Computed values

At the r²SCAN+rVV10 level, 2H-WSSe (P63mc) shows a CBM effective mass of 0.51 m_0.
At the r2SCAN meta-GGA level, Ca4IBr7 (Cm) shows a CBM effective mass of 0.77 m_0.
According to DFT (PBEsol), hafnium titanate (HfTiO4) (I41md) has a CBM effective mass of 1.23 m_0.
At the r²SCAN+rVV10 level, WMoO6 (Pmn21) shows a CBM effective mass of 0.82 m_0.
According to r²SCAN+D3(BJ), a sheet of W3S5Se (Cm) (1 layer) has a CBM effective mass of 0.31 m_0.
At the DFT (PBE) level, Cd3HgZnSe5 (Cm) (remark: doubtful: the gap is so narrow that the bands may be inverted) shows a CBM effective mass of 0.03 m_0.
At the r2SCAN meta-GGA level, SnGeSi18 (Cm) (remark: doubtful) shows a CBM effective mass of 0.27 m_0.
At the DFT (PBE) level, InSbY3Al3N8 (Pm) shows a CBM effective mass of 0.69 m_0.
According to DFT (PBEsol), lutetium niobate (LuNbO4) (P2/c) has a CBM effective mass of 2.36 m_0.
At the LAK level, TiSnPt2S2Se6 (Cm) (remark: doubtful) shows a CBM effective mass of 0.39 m_0.
At the DFT (PBE) level, AlIn3GaP3As2 (Pm) (remark: doubtful: the gap is so narrow that the bands may be inverted) shows a CBM effective mass of 0.06 m_0.
At the PBE+D4 level, a free-standing 2D crystal of BiSbS3 (Cm) (1L) shows a CBM effective mass of 0.28 m_0.
At the GLLB-SC level, a free-standing 2D crystal of Ga2TeS shows a CBM effective mass of 0.23 m_0.
At the r²SCAN+D3(BJ) level, a free-standing 2D crystal of γ-indium monoselenide (R3m) (3-layer-thick film) shows a CBM effective mass of 0.16 m_0.
At the r²SCAN+D3(BJ) level, Hf4ZrSe10 (C2/m) (remark: doubtful) shows a CBM effective mass of 0.50 m_0.
At the DFT (PBEsol) level, Na2Li2InVO6 (Cm) (remark: doubtful) shows a CBM effective mass of 4.15 m_0.